Simulation summary

[r2SCAN] SnBaS2 in P2_1/c, No. 14, (010) slab, film 18.1 angstroms in thickness: surface energy = 0.25 J/m2
[MACE-MPA-0 (machine-learned potential)] scheelite WSrO4, (001) slab, film 11.8 angstroms in thickness: surface energy = 0.48 J/m2
[PBE] monoclinic HfO2 in P2_1/c, No. 14, (010) slab, film 5.2 angstroms in thickness: surface energy = 2.40 J/m2
[PBE] MoRu in P-6m2, (11-20) surface, 4.2 Å film: surface energy = 2.60 J/m2
[LDA] Al4GeO8 in C2/m, No. 12, (001) slab, film 7.6 angstroms in thickness (remark: doubtful: it includes the strain energy of another functional's geometry): surface energy = 1.75 J/m2
[PBEsol] InBiAsSb in R3m, No. 160, (11-20) slab, film 8.2 angstroms in thickness: surface energy = 0.40 J/m2
[PBEsol] wurtzite AlN, (11-20) slab, film 4.7 angstroms in thickness (remark: doubtful: it includes the strain energy of another functional's geometry): surface energy = 2.47 J/m2
[vdW-DF-C09] NiCoFe2 in P4/mmm, No. 123, (110) slab, film 3.4 angstroms in thickness (remark: doubtful: it includes the strain energy of another functional's geometry): surface energy = 3.27 J/m2
[PET-OMat-S (machine-learned potential)] WBaO4 in I4_1/amd, No. 141, (110) slab, film 8.5 angstroms in thickness: surface energy = 0.36 J/m2
[PBE] IrRh2 in P-3m1, (11-20) surface, 5.4 Å film: surface energy = 2.63 J/m2
[SCAN] TiMoN in I41md, (110) surface, 5.9 Å film (remark: doubtful: it includes the strain energy of another functional's geometry): surface energy = 2.88 J/m2
[PBEsol] MnNb2 in P-3m1, No. 164, (0001) slab, film 8.5 angstroms in thickness (remark: doubtful: it includes the strain energy of another functional's geometry): surface energy = 2.63 J/m2